compound	system	method	remark	result
clean W(110)	reaction Y(MeCp)3 → C18H20Y* + H* (by C-H scission; Y(MeCp)3 = tris(methylcyclopentadienyl)yttrium) at a full inhibitor layer of aniline (bound by aniline → C6H6N* + ½ H2; 2.7 per nm²), less one molecule per cell,, 1.48 nm² supercell, gas pressure 10 Pa	transition-state theory on optB88-vdW//r²SCAN+rVV10	not checked against measurements; an unconfirmed saddle; with estimated vibrations	Arrhenius activation energy referenced to the adsorbed state at 250 °C 0.49 eV; log10 k_fwd (k_fwd in s⁻¹, adsorbed reactant) at 250 °C 8.4; log10 of the backward rate constant (s⁻¹) at 250 °C 5.7; base-10 logarithm of the reactive sticking coefficient, 250 °C 0.0
amorphous HfO2 with 6.7 OH per nm²	reaction O-H* + Hf(MeCp)2Me(OMe) → O-Hf(MeCp)2Me* + MeOH (Hf(MeCp)2Me(OMe) = methoxo(methyl)bis(methylcyclopentadienyl)hafnium) at a full inhibitor layer of ethanol (bound by EtOH + OH* → C2H5O* + H2O; 5.9 per nm²), less one molecule per cell,, 1.19 nm² cell	optB88-vdW//r²SCAN+rVV10	not checked against measurements; a spectator ligand has slipped on or left its metal; one patch of a glass that a learned potential made	apparent activation energy relative to the separated reactants 1.60 eV; activation energy from the adsorbed state 2.83 eV; ΔE‡ shift of the TS level by the inhibitor (inhibited − uninhibited, best site on each) 2.36 eV; ΔEr for forming the adsorbed products from the non-interacting reactants 1.58 eV; ΔE_rxn (separated reactants → separated products) 1.84 eV
a-Si3N4 surface bearing 4.3 NH2 groups and 4.3 NH groups per nm²	reaction N-H* + Ru(acac)2(CO)2 → N-Ru(acac)(CO)2* + Hacac (Ru(acac)2(CO)2 = bis(acetylacetonato)dicarbonylruthenium), simulation cell cross-section 2.33 nm²	rev-vdW-DF2//r²SCAN+rVV10	not checked against measurements; its edge-sharing tetrahedra may be unusually reactive; one patch of a glass that a learned potential made; the slab has a lower form	ΔEr for forming the adsorbed products from the non-interacting reactants 0.14 eV; ΔE_rxn (separated reactants → separated products) 1.06 eV; desorption energy E_des of the gas-phase product 0.92 eV
wurtzite CoO(0001) with 5.7 bridging OH per nm² (a model of cobalt's native oxide)	reaction Ru(tmm)(CO)3 → Ru(tmm)(CO)2* + CO (Ru(tmm)(CO)3 = tricarbonyl(trimethylenemethane)ruthenium) at a full inhibitor layer of butanethiol (bound by BuSH + OH* → C4H9S* + H2O; 5.7 per nm²), 1.40 nm² cell, gas at 10 Pa	transition-state theory on optB88-vdW//r²SCAN+rVV10	not checked against measurements; a structure isn't fully relaxed; from a constrained structure, not a true saddle; the final products' energy is unknown; this method nearly closes the oxide's gap; with estimated vibrations	log10 of the net rate per site in s⁻¹ at 150 °C, ignoring competing reactions -86.7; log10 of the net rate per site in s⁻¹ at 250 °C, ignoring competing reactions -70.2; log10 of the net rate per site in s⁻¹ at 350 °C, ignoring competing reactions -59.1
clean Cu(111)	bis(cyclopentadienyl)dimethylhafnium adsorbed on a full inhibitor layer of butanethiol (bound by BuSH → C4H9S* + ½ H2; 6.1 per nm²), less one molecule per cell,, simulation cell cross-section 1.48 nm²	optB88-vdW//r²SCAN+rVV10	not checked against measurements	molecular ΔE_ads (negative for binding) -0.80 eV
clean Ru(0001)	reaction C5H7N2* + H2 → IMe + H* at a full inhibitor layer of 1,3-dimethylimidazol-2-ylidene (bound by IMe → C5H7N2* + ½ H2; 3.8 per nm²), 1.57 nm² supercell, gas pressure 10 Pa	transition-state theory on rev-vdW-DF2//r²SCAN+rVV10	r2SCAN+rVV10 missed its lab check on layers' densities and losses; a barrierless path may exist; the saddle may be that of another motion	Arrhenius activation energy referenced to the adsorbed state at 250 °C 0.51 eV; log10 k_fwd (k_fwd in s⁻¹, adsorbed reactant) at 250 °C 5.2; log10 of the backward rate constant (s⁻¹) at 250 °C 7.4; base-10 logarithm of the reactive sticking coefficient, 250 °C -9.2
amorphous Al2O3 with 7.2 OH per nm²	reaction O-H* + Ru(dmpd)2 → O-Ru(dmpd)* + Hdmpd (Ru(dmpd)2 = bis(2,4-dimethylpentadienyl)ruthenium), 2.22 nm² cell, gas at 10 Pa	transition-state theory on ωB97M-V//r²SCAN+rVV10	r2SCAN+rVV10 missed its lab check on sticking probabilities; a lower path may exist; one patch of a glass that a learned potential made; the saddle may be that of another motion; the slab has a lower form	log10 of the net rate per site in s⁻¹ at 150 °C, ignoring competing reactions -4.3; log10 of the net rate per site in s⁻¹ at 250 °C, ignoring competing reactions -3.7; log10 of the net rate per site in s⁻¹ at 350 °C, ignoring competing reactions -3.4; log10 of the net rate per site in s⁻¹ at 450 °C, ignoring competing reactions -3.2
amorphous WO3 with 4.1 OH per nm² (a model of tungsten's native oxide), carrying the product of O-H* + Mo(MeCp)(CO)2(NO) → O-Mo(CO)2(NO)* + MeCpH	reaction Mo(CO)2(NO)* + H2 → Mo(CO)(NO)(H2)* + CO, 1.46 nm² supercell, gas pressure 10 Pa	transition-state theory on optB88-vdW//r²SCAN+rVV10	not checked against measurements; an approximate top, which may be no true saddle; includes a rearrangement of the surface; one patch of a glass that a learned potential made; the precursor's own reaction is doubtful	Arrhenius activation energy referenced to the adsorbed state at 250 °C 1.45 eV; log10 k_fwd (k_fwd in s⁻¹, adsorbed reactant) at 250 °C 0.5